First-principles data

Cu2MnGeS4 (I-42m)
functional: r²SCAN
rms displacement along one axis at 0 K (Cu): 0.053 Å
rms displacement along one axis at 0 K (Mn): 0.051 Å
rms displacement along one axis at 0 K (Ge): 0.041 Å
rms displacement along one axis at 0 K (S): 0.050 Å

monoclinic Bi₂B₈O₁₅ (bismuth octaborate) (P2₁)
functional: r²SCAN
electronic permittivity: 2.92
ionic permittivity: 4.17
refractive index: 1.71
birefringence: 0.140
reflectance below the gap: 0.069
electronic polarisability: 28.1 Å³ per formula unit